A (100) film of Fe4Co (about 11 Å thick ({211} on the underlying cubic axes)) was studied in revPBE, where its D(E) averaged from about 0.2 eV below to about 0.2 eV above EF equals 0.754 states/eV per atom, its spin polarization near the Fermi level equals -19.63 % and its maximum site-projected spin moment equals 2.726 μB.
Within PBEsol, a neutral indium vacancy in rock-salt indium nitride (space group Fm-3m) (32-atom host supercell) (remark: doubtful) is found to have a D(E) averaged from about 0.4 eV below to about 0.4 eV above EF of 0.378 states/eV per atom.
Within PBEsol, C substituting for N (site 8 of 8) in Sn3Ge2SiN8 (space group Pm) (12.5% C) is found to have a net μ_spin per cell of 1 μB and a maximum site-projected spin moment of 0.350 μB.
monoclinic ordered Mg3Sb0.5PAs0.5 (space group C2/m) was studied in PBEsol, where its mean interatomic distance between phosphorus and its 6 nearest neighbouring atoms equals 2.597 Å and its mean interatomic distance between antimony and its 6 nearest neighbouring atoms equals 2.851 Å.
Within r²SCAN, the (10-10) surface of Mn3Ni6InGa2 (space group P-3m1) (10.8 Å film) is found to have a work function Φ of 4.27 eV.
Neutral antisite antimony on the indium sublattice in triclinic InSbTe3 (space group P-1) (30-atom host supercell) was studied in PBE, where its D(E) averaged from about 0.4 eV below to about 0.4 eV above EF equals 0.340 states/eV per atom.
a trigonal ordered In0.5Ga0.5N(11-20) slab (space group P3m1) (5.0 Å thick layer) was studied in HSE06@PBE, where its electron affinity χ equals 4.51 eV.
rutile-type ZrO2 (space group P42/mnm) was studied in MACE-MPA-0 (machine-learned potential), where its ΔEf equals -3.48 eV per atom. Experimentally, ZrO2 (phase not stated) has a formation enthalpy of -1080 kJ/mol, or -3.731 eV/atom (298 K).
Within PET-OMat-S (machine-learned potential), tetragonal Al2GaN2As (space group I-4m2) is found to have a lowest zone-center optical phonon frequency (negative if imaginary) of 127.2 cm-1.
Neutral antisite bismuth on the antimony sublattice in a sheet of Bi4Sb2Te9 (30-atom host supercell) was studied in LDA, where its electron affinity χ equals 4.74 eV.
Within PBEsol, an oxygen-on-nitrogen substitution (site 3 of 3) in monoclinic ordered Hf0.6Zr0.4N (space group C2/m) (dopant: O, 20%) is found to have an a of 10.65 Å, a cell length b of 3.196 Å, a c-axis length of 7.805 Å, a mean distance between the dopant and its 6 nearest neighbours of 2.319 Å and a per-atom volume change ΔV/V0 of 0.159 %.
Within LDA, a freestanding sheet of 3R-MoSSe (space group R3m) (1 monolayer) (remark: doubtful) is found to have an electron affinity χ of 4.35 eV.